compound & space group & case & functional & remark & E$_{f}$ − E$_{f}$,min for P sites, Ti-rich limit bounded by zero native defect formation energy [eV] & E$_{f}$ − E$_{f}$,min for P sites, Si-rich limit bounded by zero native defect formation energy [eV] & formation energy above that of the most favorable P site, for chemical potentials at the middle of their allowed range [eV] \\
\hline
orthorhombic titanium disilicide (TiSi$_{2}$) & Cmcm & one extra P atom, kick-out configuration on an Si site & RPBE & not checked against measurements & 4.82 & 3.73 & 4.28 \\